| Crystal | System | Functional | ΔE_mix vs. isostructural 2D In4Se3S and 2D In4Te3S [meV atom⁻¹] |
|---|---|---|---|
| In8S2Se3Te3 | sheet | DFT (r2SCAN) | 0.024 |